Q: What does DFT (r2SCAN) give for Ba(OCN)I (Pnma)?
A: The density is 4.27 g/cm³, the energy above competing phases is 45 meV/atom and the cohesive energy is 5.25 eV/atom.

Task: estimate the r2SCAN+U result for BiMnO3 (bismuth manganese trioxide) (Cc, no. 9).
Answer: density 8.34 g/cm³, energy above competing phases 28 meV/atom and states at Fermi level 0.08 per eV per atom
In the lab, BiMnO3 (perovskite) shows a density of 8.43 g/cm³ (from unit-cell volume).

Task: estimate the r2SCAN+U+rVV10 result for CrCl3 (C2/m).
Answer: density 2.95 g/cm³ and energy above competing phases -293 meV/atom
Experiment gives CrCl3 (phase not stated) a density of 2.8 g/cm³.

Q: What does DFT-PBE give for AlCrO3 (R-3)?
A: The density is 4.54 g/cm³, the energy above competing phases is 25 meV/atom and the cohesive energy is 5.84 eV/atom.

Task: estimate the DFT (r2SCAN) result for MgMnV2O6 (P1, no. 1).
Answer: density 4.55 g/cm³ and cohesive energy 5.73 eV/atom

Task: estimate the DFT (r2SCAN) result for caesium silver antimony bromide double perovskite.
Answer: density 4.56 g/cm³, energy above competing phases -3 meV/atom and cohesive energy 2.72 eV/atom

Task: estimate the r2SCAN+rVV10 result for AgBiSe2 (silver bismuth diselenide) (P6_3mc, no. 186).
Answer: density 8.02 g/cm³ and cohesive energy 3.10 eV/atom
Experimentally, AgBiSe2 (P-3m1) has a density of 7.95 g/cm³ (300 K, X-ray density).

Q: What does DFT (r2SCAN) give for BaSrSbI (R3m, no. 160)?
A: The density is 4.54 g/cm³ and the cohesive energy is 3.54 eV/atom.